{"compound": "Ag2Sc", "space_group": "I4/mmm", "method": "PBEsol", "density of electronic states g(E) within roughly 0.2 eV on either side of the Fermi level [states/eV per atom]": 0.401, "average vF [10⁵ m/s]": 5.088, "arithmetic mean of the Voigt and Reuss shear moduli [GPa]": 40.45, "Young's modulus E in the Hill approximation [GPa]": 107.5, "elastic stiffness coefficient c11 [GPa]": 124.5, "elastic stiffness coefficient c12 [GPa]": 105.2}
{"compound": "ordered W0.625Mo0.375", "space_group": "R32", "method": "AM05", "density of electronic states g(E) within roughly 0.2 eV on either side of the Fermi level [states/eV per atom]": 0.467}
{"compound": "MoP", "space_group": "P-6m2", "system": "+3% biaxial strain in the (10-10) plane", "method": "PBE", "density of electronic states g(E) within roughly 0.2 eV on either side of the Fermi level [states/eV per atom]": 0.420, "average vF [10⁵ m/s]": 5.854, "free-carrier plasma energy averaged over all directions [eV]": 5.237, "direction-averaged resistivity scaling figure of merit (ρ0λ) [10⁻¹⁶ Ω m²]": 11.49, "ΔE vs. the undeformed cell [meV atom⁻¹]": 34.32, "avg. in-plane stress (+ = tension) [GPa]": 12.30}
{"compound": "AlAu2Ti", "space_group": "Fm-3m", "system": "using the ScAu2Al cell parameters", "method": "PBEsol", "density of electronic states g(E) within roughly 0.2 eV on either side of the Fermi level [states/eV per atom]": 0.613}
{"compound": "C54 TiSi2", "space_group": "Fddd", "system": "pressurized to 6 GPa", "method": "optB88-vdW", "density of electronic states g(E) within roughly 0.2 eV on either side of the Fermi level [states/eV per atom]": 0.365}
{"compound": "FeSi-type AlPt", "system": "pressurized to 3 GPa", "method": "PBEsol", "density of electronic states g(E) within roughly 0.2 eV on either side of the Fermi level [states/eV per atom]": 0.161}
{"compound": "WC-type TaN", "system": "uniaxially strained by +2.25% along [1-100]", "method": "AM05+SOC", "density of electronic states g(E) within roughly 0.2 eV on either side of the Fermi level [states/eV per atom]": 0.026}
{"compound": "famatinite Cu3SbS4", "space_group": "I-42m", "method": "PBEsol", "density of electronic states g(E) within roughly 0.2 eV on either side of the Fermi level [states/eV per atom]": 0.265}
{"compound": "γ-TiAl", "space_group": "P4/mmm", "method": "r²SCAN", "density of electronic states g(E) within roughly 0.2 eV on either side of the Fermi level [states/eV per atom]": 0.778, "average vF [10⁵ m/s]": 4.154}
{"compound": "hcp Re", "space_group": "P63/mmc", "system": "at 6 GPa", "method": "PBE", "density of electronic states g(E) within roughly 0.2 eV on either side of the Fermi level [states/eV per atom]": 0.856, "average vF [10⁵ m/s]": 5.470}
{"compound": "Mo2WTa", "space_group": "Fm-3m", "method": "r²SCAN", "density of electronic states g(E) within roughly 0.2 eV on either side of the Fermi level [states/eV per atom]": 0.436, "average vF [10⁵ m/s]": 7.521, "arithmetic mean of the Voigt and Reuss shear moduli [GPa]": 119.9, "Young's modulus E in the Hill approximation [GPa]": 313.3, "elastic stiffness coefficient c11 [GPa]": 480.2, "elastic stiffness coefficient c12 [GPa]": 164.2}
{"compound": "Y2C", "space_group": "R-3m", "system": "ε_biax = -3% in the (0001) plane, all other strains zero", "method": "PBE", "density of electronic states g(E) within roughly 0.2 eV on either side of the Fermi level [states/eV per atom]": 0.844, "average vF [10⁵ m/s]": 2.406, "ΔE vs. the undeformed cell [meV atom⁻¹]": 27.00, "avg. in-plane stress (+ = tension) [GPa]": -6.388}
{"compound": "TiAgPt2", "space_group": "P-6m2", "method": "PBEsol", "density of electronic states g(E) within roughly 0.2 eV on either side of the Fermi level [states/eV per atom]": 0.800, "average vF [10⁵ m/s]": 4.459, "arithmetic mean of the Voigt and Reuss shear moduli [GPa]": 54.14, "Young's modulus E in the Hill approximation [GPa]": 147.9, "elastic stiffness coefficient c11 [GPa]": 270.1, "elastic stiffness coefficient c12 [GPa]": 142.4}
{"compound": "CsCl-type ZnSc", "method": "PBEsol", "density of electronic states g(E) within roughly 0.2 eV on either side of the Fermi level [states/eV per atom]": 0.960, "average vF [10⁵ m/s]": 3.355, "arithmetic mean of the Voigt and Reuss shear moduli [GPa]": 47.80, "Young's modulus E in the Hill approximation [GPa]": 120.5, "elastic stiffness coefficient c11 [GPa]": 117.4, "elastic stiffness coefficient c12 [GPa]": 66.76}
{"compound": "In2CuNi3", "space_group": "P-6m2", "system": "using the Ni3AgIn2 cell parameters", "method": "optB86b-vdW", "density of electronic states g(E) within roughly 0.2 eV on either side of the Fermi level [states/eV per atom]": 0.586}
{"compound": "Ti3Sb", "space_group": "Pm-3n", "method": "PBE", "density of electronic states g(E) within roughly 0.2 eV on either side of the Fermi level [states/eV per atom]": 1.699}
{"compound": "NiAs-type CuSn", "space_group": "P63/mmc", "system": "+2% strain along the [0001] axis, no transverse cell relaxation", "method": "PBE", "density of electronic states g(E) within roughly 0.2 eV on either side of the Fermi level [states/eV per atom]": 0.336, "average vF [10⁵ m/s]": 11.44}
{"compound": "Hf2CP", "space_group": "R-3m", "method": "optB88-vdW", "density of electronic states g(E) within roughly 0.2 eV on either side of the Fermi level [states/eV per atom]": 0.305, "average vF [10⁵ m/s]": 6.784}
{"compound": "TiAg", "space_group": "P4/nmm", "system": "on the lattice of TiCd", "method": "PBEsol", "density of electronic states g(E) within roughly 0.2 eV on either side of the Fermi level [states/eV per atom]": 0.826}
{"compound": "AlCuRhTi", "space_group": "P4mm", "method": "r²SCAN", "density of electronic states g(E) within roughly 0.2 eV on either side of the Fermi level [states/eV per atom]": 0.658, "average vF [10⁵ m/s]": 3.458, "free-carrier plasma energy averaged over all directions [eV]": 4.397, "Drude plasma frequency for light polarized in the basal plane [eV]": 4.404, "Drude plasma energy ħω_p along the c axis [eV]": 4.384, "direction-averaged resistivity scaling figure of merit (ρ0λ) [10⁻¹⁶ Ω m²]": 11.15}
{"compound": "Sc3PbC", "space_group": "Pm-3m", "method": "LDA", "density of electronic states g(E) within roughly 0.2 eV on either side of the Fermi level [states/eV per atom]": 0.486}
{"compound": "rock-salt ZrC", "method": "LDA", "density of electronic states g(E) within roughly 0.2 eV on either side of the Fermi level [states/eV per atom]": 0.152, "average vF [10⁵ m/s]": 5.637}
{"compound": "MoSi3C4", "space_group": "P3m1", "method": "PBE", "density of electronic states g(E) within roughly 0.2 eV on either side of the Fermi level [states/eV per atom]": 0.176}
{"compound": "TiHfCN", "space_group": "P4/mmm", "method": "r²SCAN", "density of electronic states g(E) within roughly 0.2 eV on either side of the Fermi level [states/eV per atom]": 0.277, "average vF [10⁵ m/s]": 7.084, "arithmetic mean of the Voigt and Reuss shear moduli [GPa]": 203.0, "Young's modulus E in the Hill approximation [GPa]": 486.7, "elastic stiffness coefficient c11 [GPa]": 555.0, "elastic stiffness coefficient c12 [GPa]": 163.4}